Computed values

* GaP in P63/mmc: PET-OMAD-S (machine-learned potential) relative energy vs. the sphalerite-type polymorph 377.6 meV atom⁻¹